{"compound": "N_O in amorphous In-Ga-Zn-O (In:Ga:Zn = 2:1:3)", "system": "O site, d(Zn–O) = 1.85, 2.10 Å and d(In–O) = 2.15 Å in the defect-free cell", "method": "HSE06 (relaxed in HSE06)", "remark": "a learned potential made the glass; not checked against measurements, and a related check on crystals missed; the RPA puts such levels lower in energy; one site in one model", "transition level ε(+/−) measured down from the CBM [eV]": 0.52}
{"compound": "isolated slab of 6 cation layers cleaved from bulk brookite TiO2 parallel to (100)", "system": "reference cell for hkl: 9.2 × 5.4 × 5.1 Å, adsorbate loading per face: 3 HF per 28 Å²", "method": "r²SCAN+rVV10", "remark": "not checked against measurements", "mean surface M–(μ_2-OH) distance [Å]": 1.94, "Bader group charge averaged over surface OH species with 2-fold cation coordination [e]": -0.55, "⟨q_Bader⟩ of surface H2O not bound to cations [e]": 0.08}
{"compound": "the gas-phase reaction Ru(acac)2(CO)2 → Ru(acac)2(CO) + CO", "system": "acac: acetylacetonate", "method": "a collision-limit estimate on r²SCAN-D4//PBE0-D3(BJ) with Lindemann falloff", "remark": "not checked against measurements", "upper-limit log10 k (k in s⁻¹) at 300 °C with 100 Pa of N2 as bath gas": 0.0}
{"compound": "amorphous In-Ga-Zn-O (In:Ga:Zn = 2:1:1)", "system": "In atom (bonded to 5 O at 2.05 to 2.26 Å), melt-quench model no. 6, without defects", "method": "HSE06 on r²SCAN geometries", "remark": "such values missed their lab check, which had only other elements; a learned potential made the glass", "¹¹⁵In nuclear quadrupole coupling constant (C_Q) [MHz]": -156}
{"compound": "a-InGaZnO4 model prepared by cooling at 3 K/ps", "system": "Zn atom (neighbours O at 1.84, 1.88 and 2.01 Å; nearest metal Ga at 3.13 Å; 2.01 Å from the defect) at an O vacancy (charge +1; the missing O was bonded to 1 In, 1 Ga and 1 Zn; nearest metals In at 2.0 Å, Zn at 2.0 Å, Ga at 2.6 Å, Ga at 3.2 Å and In at 3.8 Å)", "method": "LAK on r²SCAN geometries", "remark": "a learned potential made the glass; it may ionize in a larger cell; this form is never the stable one in HSE06", "s-channel spin population in the atom's projector augmented-wave sphere [electrons]": 0.007, "spin-up minus spin-down p occupancy of the atom's PAW sphere [electrons]": 0.011, "d-projected spin population within the atomic PAW sphere [electrons]": 0.009}
{"compound": "beta-Si3N4", "system": "magnesium on the silicon site (Mg_Si), charge 0, spin 1, about Cs symmetry, nucleus: Si with 4 N at 1.65 to 1.77 Å, 3.56 Å from the atom with the most spin, mean of 2 alike", "method": "DD-PBE0 on HSE06 geometries", "remark": "the isotropic part lacks core polarization", "A_iso(²⁹Si) [MHz]": 2.53, "axial component b of the ²⁹Si hyperfine tensor (A∥ = a + 2b) [MHz]": -0.19}
{"compound": "α-cristobalite SiO2(101) slab with single (Q3) silanols at a coverage of 4.9 nm⁻²", "system": "N atom (in C6H18N3O3Sn; bonded to 2 C and Sn; accepting an H bond from O; one of 3 alike) of the adsorbed product of the step O-Sn(NMe2)3* + O3 → O-Sn(NMe2)2(NMeCH2-OOOH)* (earlier: Sn(NMe2)4 binds at O-H and loses NMe2 as HNMe2), 0.61 nm⁻² coverage", "method": "r²SCAN on r²SCAN+rVV10 geometries", "remark": "the product may have lower forms", "N Bader charge (ground state) [e]": -1.28, "Bader atomic charge q(N) in the core-hole final state, hole charge counted [e]": -1.19, "core-hole-induced increase in the adsorbate's Bader electron count (overestimates CT)": 0.14, "highest minus lowest initial-state N 1s core-level shift (CLS) among like atoms [eV]": 0.14}
{"compound": "Si2 W1", "space_group": "I4/mmm", "system": "random substitution of tungsten by silicon, defect-to-lattice-site ratio 12.2:100, corresponding to 37% of the tungsten positions", "method": "LDA on PBEsol geometries", "remark": "the lattice partly rebuilt itself on relaxing", "electronic density of states at the Fermi energy, N(EF) [states/(eV atom)]": 0.31}